First-principles data

| Crystal | Space group | Case | Method | Remark | Result |
|---|---|---|---|---|---|
| reaction [Fe(H2O)6]³⁺ + C7H3NO4²⁻ ⇌ [Fe(C7H3NO4)(H2O)3]⁺ + 3 H2O in aqueous solution | - | ligand, in any protonation state: dipicolinate | PBE0-D3(BJ)/SMD//B3LYP-D4 with no outer waters | the same calculation in ωB97M-V/SMD missed its lab check; the method's mean absolute error on like measurements is 8.8 log units | log10 of the binding constant at 25 °C 34.7 |
| amorphous TiO2 with one added Cu atom | - | E_F = E_g/2 above the VBM | DD-PBE0 on r2SCAN geometries | not checked against measurements; a learned potential made the glass | most stable charge state 2 e |
| CH2_ads → CH_ads + H_ads on aluminum-terminated Al3Ti(110) | - | - | r2SCAN+rVV10//rev-vdW-DF2 | not checked against measurements | reaction energy (each species adsorbed separately) 0.24 eV |
| Si–O bond cleavage in Si(OSiH3)(OH)2-OSiH3 (a cluster model of SiO2) by aqueous F⁻ in the presence of NH4⁺ | - | extra explicit H2O: 3, etchant: 1 mol/L, preassociated, mechanism: associative | ωB97M-V/C-PCM//B3LYP-D4 | this method missed its lab check | Gibbs energy barrier at 25 °C (largest rise from the reactants or any minimum reached first) 64.6 kJ/mol; log10 of the Eyring rate per bond in s⁻¹ (25 °C, 1 mol/L of preassociated etchant) 1.5 |
| free pair of neutral zinc and indium atoms | - | lowest-energy state found, with respect to the isolated atoms | scalar-relativistic LDA | not checked against measurements | interaction energy (0.7 Å apart) 675.0 eV; interaction energy (0.8 Å apart) 414.9 eV; interaction energy (0.9 Å apart) 262.1 eV; interaction energy (1 Å apart) 165.9 eV; interaction energy (1.1 Å apart) 103.6 eV; interaction energy (1.2 Å apart) 65.25 eV |
| Ge_Ti substitutional defect in amorphous Ti42C17N41 | - | averaged over sites | RPBE on r2SCAN geometries | not checked against measurements; a learned potential made the glass; some hops end in hardly any well; sites were chosen for an easy hop of the host's atom | barrier to hop into a neighbouring Ti vacancy 0.93 eV |
| amorphous In-Ga mixed oxide with a molar In-to-Ga ratio of 1:5 | - | In atom (bonded to 5 O; 3.91 Å from the defect) at an O vacancy (charge 0; the missing O was bonded to 3 Ga; nearest metals Ga at 1.4 Å, Ga at 1.5 Å, Ga at 2.3 Å, Ga at 2.7 Å and Ga at 3.4 Å) | LAK on r2SCAN geometries | such values missed their lab check, which had only other elements; a learned potential made the glass; includes a lasting rearrangement of the glass | quadrupole coupling C_Q of ¹¹⁵In -304 MHz |
| amorphous Ga-Zn mixed oxide with a molar Ga-to-Zn ratio of 1:1 | - | Zn atom (bonded to 4 O; 3.03 Å from the defect) at an O vacancy holding one H (charge -1; as H on metal; the missing O was bonded to 1 Ga and 3 Zn; nearest metals Ga at 1.5 Å, Zn at 1.7 Å, Zn at 1.8 Å, Zn at 2.0 Å and Ga at 3.3 Å) | r2SCAN meta-GGA | not checked against measurements; a learned potential made the glass; metals trap two of the electrons, and in HSE06 such forms are almost never as stable as charge +1; without the cell's charged background, about 0.2 eV higher per unit of positive charge; with the core hole its sign may differ | initial-state Zn 1s binding-energy shift (relative to its element's mean in the defect-free film) -0.27 eV; initial-state Zn 1s binding-energy shift (relative to the same atom without the defect) -0.09 eV |
| gas-phase ion-pair formation e⁻ + InCl2(NEtMe) → InCl(NEtMe)⁺ (rearranged) + Cl⁻ + e⁻ | - | - | ωB97M-V//ωB97X-D3(BJ) | not checked against measurements | thermochemical threshold energy at 0 K 7.17 eV |
| the gas-phase dissociative ionization e⁻ + SiH2(NMe2)2 → SiH2(NMe2) + NMe2⁺ + 2 e⁻ | - | - | PBE0-D3(BJ)//ωB97X-D3(BJ) | not checked against measurements; a ground state's spin is unsure; the ion is taken intact, though it has a lower isomer | thermochemical threshold energy at 0 K 12.42 eV |
| gas-phase dissociation Ir(EtCp)(C2H4)⁺ → Ir(EtCp)⁺ + C2H4 | - | - | ωB97M-V//ωB97X-D3(BJ) | not checked against measurements | dissociation energy at 0 K 2.47 eV |
| InGaZnO4 | P2/m, No. 10 | oxygen–magnesium defect pair (O_i–Mg_Zn), row-ordered Ga/Zn, charge state -2 | r2SCAN meta-GGA | such values missed their lab check | initial-state O 1s binding-energy shift from the perfect crystal (one atom 1.1 Å from the defect's centre) -2.25 eV; initial-state O 1s binding-energy shift from the perfect crystal (one atom 2.0 Å from the defect's centre, the lower in value of 2 sorts there) -1.69 eV; initial-state O 1s binding-energy shift from the perfect crystal (one atom 2.0 Å from the defect's centre, the higher in value of 2 sorts there) -1.27 eV; initial-state O 1s binding-energy shift from the perfect crystal (one atom 2.1 Å from the defect's centre) -1.16 eV; initial-state O 1s binding-energy shift from the perfect crystal (one atom 2.9 Å from the defect's centre) -1.09 eV; initial-state O 1s binding-energy shift from the perfect crystal (one atom 3.0 Å from the defect's centre) -1.11 eV |